Crystal	Symmetry	System	Functional	Remark	Binding energy of interstitial N to the vacancy (positive if they attract, without zero-point energy) [eV]	Binding energy of interstitial N to the vacancy (positive if they attract, with zero-point energy from r2SCAN) [eV]
tungsten carbide (WC)	P-6m2, #187	bound N–vacancy pair, with the vacancy on the W site,, N adjacent to 5 W and 1 C, with off-site displacement of host C	RPBE on rescaled r2SCAN geometries	not checked against measurements	4.13	4.19